Calculated properties

Compound, System, Theory, Remark, Quadrupole coupling C_Q of ¹⁷O [MHz]
InGaZnO4 in a low-density amorphous state at 5.24 g/cm³, "O atom (bonded to 2 Ga and 1 Zn at 1.84 to 2.06 Å), defect-free, quenched sample 8", LAK on r2SCAN geometries, such values missed their lab check; a learned potential made the glass, 5.33